{"formula": "Pt5 Ru1", "sg": "C2/m", "xc": "DFT (r2SCAN)", "NN Pt–Pt separation [Å]": 2.73, "closest Ru–Pt contact distance [Å]": 2.73}